When a cubic ScAuSn(110)/tetragonal CuInS$_{2}$(110) stack is calculated with r2SCAN+rVV10 with HSE06 band edges, the valence band discontinuity ΔE$_{v}$ (positive if higher in ScAuSn) is 1.08 eV and the conduction band discontinuity ΔE$_{c}$ (positive if higher in ScAuSn) is 0.0470 eV. We ran r2SCAN+rVV10 on bcc Li(100)/orthorhombic Mo$_{2}$C(111) and found that its separation work is 2.44 J/m^2, its shortest interatomic distance across the interface is 2.03 angstrom and its contact potential difference Φ(Li) − Φ(Mo$_{2}$C) is -1.11 eV. When Mg$_{2}$TeSe [R3m, rhombohedral] is calculated with an estimate of the branch point (r2SCAN+rVV10), the E$_{CNL}$ − E$_{V}$ is 1.42 eV. We ran DFT-r2SCAN on amorphous Y0.6Al0.4O1.29N0.14 on 4H-SiC (remark: a learned potential made the glass) and found that its density of the insulating layer is 4.24 g/cm3 and its insulator ε$_{∞}$ is 3.58. We ran r2SCAN+rVV10 on Pna21 CdP2(100) on R-3c Al2O3(11-23) and found that its separation work is 0.979 J/m^2, its shortest interatomic distance across the interface is 2.24 angstrom and its interfacial dipole energy is 0.370 eV. When a cubic BP(110)/rhombohedral AgInO$_{2}$(01$\bar{1}$2) stack is calculated with r2SCAN+rVV10 with HSE06 band edges, the valence band discontinuity ΔE$_{v}$ (positive if higher in BP) is 1.09 eV and the conduction band discontinuity ΔE$_{c}$ (positive if higher in BP) is 1.42 eV. When CaZr2Ir2 [I4/mmm] is calculated with DFT-r2SCAN, the shear elastic modulus is 33 GPa and the Young's modulus is 91 GPa. When bcc W(110)/cubic ZnAl$_{2}$O$_{4}$(110) is calculated with r2SCAN+rVV10, the shortest interatomic distance across the interface is 2.14 angstrom and the interfacial dipole energy is -0.0361 eV. We ran r2SCAN+rVV10 on B2 TbMg(111)/monoclinic CaGa$_{4}$O$_{7}$(100) (remark: this method failed a lab check: work of separation) and found that its separation work is 3.49 J/m^2. We ran DFT-r2SCAN on BaTi$_{4}$O$_{9}$ [Pmmn, orthorhombic] and found that its calculated smallest direct gap is 3.47 eV. When the TaN(11$\bar{2}$0) (ε-TaN structure)/In(101) interface is calculated with r2SCAN+rVV10, the ideal work of separation (W$_{sep}$) is 1.12 J/m^2, the interfacial work of adhesion (bounded above by 2γ of the metal) is 1.03 J/m^2, the Young contact angle θ$_{Y}$ is 0 deg and the interface distance d$_{int}$ is 2.30 angstrom. When WSi [P4/nmm] is calculated with DFT-r2SCAN, the shear elastic modulus is 182 GPa and the Young's modulus is 442 GPa. When In0.375Ga0.625N/In0.1875Ga0.8125N on In0.375Ga0.625N(0001) is calculated with HSE06+SOC, the conduction band discontinuity ΔE$_{c}$ (positive if higher in In$_{0.1875}$Ga$_{0.8125}$N) is 0.313 eV, the calculated E$_{g}$(In$_{0.375}$Ga$_{0.625}$N) is 1.87 eV and the calculated E$_{g}$(In$_{0.1875}$Ga$_{0.8125}$N) is 2.29 eV. We ran r2SCAN+rVV10 on cubic CoSi$_{2}$(111)/cubic CaO(100) and found that its shortest interatomic distance across the interface is 1.78 angstrom and its interfacial dipole energy is 3.43 eV. When cubic NiAl(110)/monoclinic Al$_{2}$O$_{3}$(100) is calculated with r2SCAN+rVV10 (remark: this method failed a lab check: work of separation), the separation work is 0.515 J/m^2. When hexagonal PbI$_{2}$(0001) [4H polytype]/cubic BP(110) is calculated with r2SCAN+rVV10, the separation work is 0.196 J/m^2, the shortest interatomic distance across the interface is 3.64 angstrom and the interfacial dipole energy is -0.0979 eV.